Simulation summary

Calculations on SnZnCdO4 [Pmma, #51] with SevenNet-l3i5 (machine-learned potential) (remark: without LO-TO splitting) yield a top zone-centre optical mode of 634 1/cm.
Calculations on L10 PtNi [P4/mmm, #123] with PBE yield an average volume per atom of 13.4 Å3/atom.
Calculations on Ti3ZrO8 [Immm, #71] (biaxially strained by -1% in the (001) plane) with r2SCAN yield an average volume per atom of 10.9 Å3/atom.
Calculations on NbTaLi2O6 [R3, #146] ((0001) plane strained biaxially by +2%, remaining dimensions unchanged) with HSE06@PBE yield a calculated bandgap energy of 5.38 eV.